First-principles data

Task: estimate the RPBE//r2SCAN+rVV10 result for the reaction Cl* + H* → HCl(g) (recombinative desorption) at two neighbouring top atoms (Si-Cl and Si-H) on H-covered Si(111) surface, apart from the reacting sites (1.15 nm² cell) (remark: not checked against measurements).
Answer: reaction energy (to the separated products) 2.77 eV, reaction energy (to the adsorbed products, before desorption) 2.88 eV and desorption energy of the gaseous product -0.11 eV